Computed values

[HSE06] scandium zinc gallium oxide (ScZnGaO4) (R3m, #160), in the unit cell of ScZnInO4: theoretical E_gap = 2.90 eV
[LDA] double perovskite MgBa2TeO6: theoretical E_gap = 1.63 eV
[rev-vdW-DF2] hexagonal-diamond Ge (P6_3/mmc, #194), +2% [11-20] uniaxial strain: theoretical E_gap = 0.00 eV
[LDA] strontium aluminum silicide (SrAl2Si2) (P-3m1, #164): theoretical E_gap = 0.00 eV
[PBEsol] Sn2Si3C2Ge3 (R3m, #160), under biaxial strain of +2.4% in the (0001) plane, other dimensions fixed: theoretical E_gap = 0.00 eV
[GW (G₀W₀@LDA)] RbCuTiN2 (P-4m2): theoretical E_gap = 1.36 eV
[MS2] cadmium tin oxide (CdSn5O6) (P4mm, #99): theoretical E_gap = 0.00 eV
[PBE0@PBE] W3MoS5Se3 (Pm, #6), P = 8 GPa: theoretical E_gap = 1.61 eV